Computed values

Ar at the Σ7 symmetric tilt grain boundary of bcc Mo with boundary plane (321) and tilt axis [1̄11] (Mo substitutional site, 0.6 Å off the boundary plane, 1 solute/0.93 nm²) was studied in r2SCAN meta-GGA (remark: this method missed its lab check), where its solute segregation energy, referenced to a substitutional site in bulk Mo (negative values favour segregation) equals -1.76 eV.